Simulation summary

| formula | space group | case | method | remark | result |
|---|---|---|---|---|---|
| intermetallic Mn₂CoZn | - | (110) thin film, ca. 8 Å thick | DFT (PBEsol) | doubtful | DOS within ~0.2 eV of EF 0.952 states/eV per atom; spin polarisation near the Fermi level -12.09 %; largest on-site spin moment 3.393 μB |
| potassium manganese trichloride | P4/mbm | - | BLYP | not the ground state | net magnetic moment μ 1.00 Bohr magnetons per atom |
| Ta4SnC2As | P-6m2 | - | optB88-vdW | - | DOS within ~0.4 eV of EF 0.392 states/eV per atom |
| iridium nickel silicide (IrNiSi) | F4̄3m | - | PET-OMat-S (machine-learned potential) | - | bulk modulus K 212 GPa |
| PbBi₂Po₄ | R3̄m | neutral Pb-on-Bi antisite (Pb_Bi), 28-atom supercell, referenced to the pure elements | rVV10 | - | E_f 0.10 eV |
| BaPdIn | P-62m | (10-10) surface, 6.7 Å film | r2SCAN+D3(BJ) | doubtful: it includes the strain energy of another functional's geometry | surface formation energy 0.77 J m-2 |
| pyrite-type palladium diselenide | - | Sb atom occupying a Pd lattice site (Sb_Pd), substituted fraction x = 1/8 | TASK | - | DOS within ~0.4 eV of EF 0.510 states/eV per atom |
| niobium(II) sulfide | P3m1 | Zn atom occupying a Nb lattice site (Zn_Nb), substituted fraction x = 1/18 | MACE-MPA-0 (machine-learned potential) | - | substitutional energy 1.65 eV |
| CsZn₄P₂As | P4/mmm | - | MS0 | - | computed widest band gap in the vicinity of the Fermi level 0.210 eV; computed energy gap between occupied and unoccupied states 0.210 eV |
| strontium calcium zinc nitride (SrCaZnN₂) | I4mm | - | DFT-LDA | - | computed band gap Eg 0.73 eV |
| CuAsSe | Pnma | Si substituting for As, 1 in 8 | HSE06 hybrid DFT | - | DOS within ~0.4 eV of EF 0.154 states/eV per atom |
| Ga₂TeSe₄ | I4/m | - | DFT (PBEsol) | - | elastic stiffness coefficient c33 83.55 GPa; elastic stiffness coefficient c44 17.65 GPa; highest Gamma-point phonon wavenumber of the calculated cell 279.2 cm⁻¹; ν (Hill average) 0.150; longitudinal sound speed in the polycrystalline material 3.059 km s⁻¹; transverse sound velocity vt of the polycrystalline aggregate 1.964 km s⁻¹ |
| intermetallic Mg₄AuCu | I422 | neutral Mg-on-Cu antisite (Mg_Cu), calculated in a cell of 48 atoms | optB88-vdW | - | DOS within ~0.4 eV of EF 0.350 states/eV per atom |
| indium aluminum antimonide (In₂AlSb₃) | Imm2 | - | DFT (PBEsol) | - | computed band gap Eg 0.21 eV |
| ordered SrMg₀.₅Zn₀.₅ | P4/mmm | (110) facet, 11.0 Å thick layer | rMS-RPBEl | doubtful | DOS within ~0.2 eV of EF 0.972 states/eV per atom |
| Ta2Sn | I4/mmm | Ti substituting for Ta, 1 in 18 | r2SCAN meta-GGA | - | unit cell dimension a 3.543 Å; lattice parameter c 9.044 Å; average distance from the dopant site to its 14 nearest neighbors 3.108 Å; relative change in mean atomic volume -0.222 % |